{"formula": "(0001)-oriented β-Si₃N₄ covered by OH and NH species at respective areal densities of 6.0 and 6.0 per nm²", "case": "etch step (*N)2(*NH)SiF + HF(g) → (*N)2SiF2···*NH2 (HF adding across the Si-N back bond (to *NH)), lateral cell size: 1.50 nm²", "xc": "r2SCAN+rVV10", "remark": "the surface is metastable, as it has a lower form; charges from the smooth valence density", "net Bader charge on the Si atom involved in the reaction at the transition state [e]": 3.14, "net Bader charge on the N atom involved in the reaction at the transition state [e]": -1.85, "net Bader charge on the F atom involved in the reaction at the transition state [e]": -0.83, "net Bader charge on the H atom involved in the reaction at the transition state [e]": 0.55}
{"formula": "amorphous SiO₂ with 4.1 × 10¹⁴ Si-CH₃ groups/cm²", "case": "etch step (*O)3Si(CH3) + HF(g) + H2O(g) → (*O)2SiF(CH3) + *OH + H2O(g) (HF breaking the Si-O back bond, with H2O as the proton's relay), at the silicon atom originally bound to oxygen at 1.61, 1.64 and 1.66 Å and to carbon at 1.84 Å, with the 1.66 Å bond being cleaved, 1.45 nm² slab model", "xc": "r2SCAN+rVV10", "remark": "one patch of a glass that a learned potential made; one site of one small amorphous model; charges from the smooth valence density", "net Bader charge on the Si atom involved in the reaction at the transition state [e]": 3.13, "net Bader charge on the F atom involved in the reaction at the transition state [e]": -0.85}